Simulation summary

PET-MAD-S 1.6 (machine-learned potential) gives cubic TaRu3 intermetallic (space group Pm-3m) (remark: without LO-TO splitting) a highest-frequency Γ mode without LO–TO splitting of 215 cm^-1.